When oxygen vacancy in amorphous InGaZnO4 (cooling rate 3 K/ps) (number of atoms: 168, sample index: 1, Fermi level: CBM, reference: ½O2) is calculated with HSE06 (relaxed in HSE06) (remark: a learned potential made the glass; not checked against measurements), the E_form (q = 0, most stable site) is 2.67 eV.